formula, space group, method, wavelength at the reflectance minimum [nm], reflectivity at the dip wavelength [%]
Ru2Rh, Cm, r2SCAN meta-GGA, 700, 71
Co4Al11, "P-1, triclinic", r2SCAN meta-GGA, 550, 50